Simulation summary

Crystal  Space group  Case  Method  Remark  Substitution energy E_sub [eV]
cubic copper(I) nitride  -  Sb_Cu center, 1/24 substitution  DFT-LDA  doubtful: it includes the strain energy of another functional's geometry  1.38
intermetallic CaAu2In  No. 194  Sn_In center, 1/8 substitution  DFT (PBEsol)  doubtful  0.01
intermetallic Ti4NbAl5  No. 8  Si_Al center (next to 6 Al, 2 Nb and 4 Ti), 1/15 substitution  DFT (PBEsol)  -  -0.17
rhombohedral double perovskite TaBiBa2O6  -  W_Ta center, 1/4 substitution  r2SCAN meta-GGA  -  3.79
MgFeBi2O6 (magnesium iron bismuth oxide)  No. 146  Li_Mg center, 1/4 substitution  BEEF-vdW  doubtful: it includes the strain energy of another functional's geometry  1.70
La3InO6 (lanthanum indium oxide)  No. 36  P_O center (site 4 of 4), 1/24 substitution  r²SCAN+D3(BJ)-ATM  doubtful: it includes the strain energy of another functional's geometry  5.65
ordered Si0.5Ge0.1875Sn0.3125  No. 1  C_Sn center (next to 1 Ge and 3 Si), 1/10 substitution  HSE06 hybrid DFT  -  2.41
Ga5Al3P5As3  Pm  Si substituting for P (site 5 of 5), 1 in 10  WC  doubtful: it includes the strain energy of another functional's geometry  1.25
intermetallic Ti3Cu  No. 221  W_Ti center, 1/24 substitution  r2SCAN meta-GGA  -  0.11
Y2IrPt3Al4  P-4m2  Sn substituting for Al (site 1 of 3), 1 in 16  PET-OMAD-S (machine-learned potential)  -  0.65
KNaPdSe2  Cmc21  Fe substituting for Pd, 1 in 6  HSE06 hybrid DFT  doubtful: it includes the strain energy of another functional's geometry  0.15
Ta2AlC MAX phase  P63/mmc  Pb substituting for Al, 1 in 8  SevenNet-0 (machine-learned potential)  -  1.41
Pd3TlH (palladium thallium hydride)  No. 221  Pb_Tl center, 1/7 substitution  SevenNet-0 (machine-learned potential)  -  -0.29
AlNb2C MAX phase  -  Sb_Al center, 1/8 substitution  r²SCAN+SOC  doubtful: it includes the strain energy of another functional's geometry  0.67
Ca2Ru2O7 (calcium ruthenium oxide)  No. 74  Ir_Ru center (site 1 of 2), 1/8 substitution  BEEF-vdW  doubtful: it includes the strain energy of another functional's geometry  0.90
ordered Cd0.8Hg0.2S0.2Te0.8  No. 160  Se_S center, 1/4 substitution  r²SCAN+rVV10  -  0.02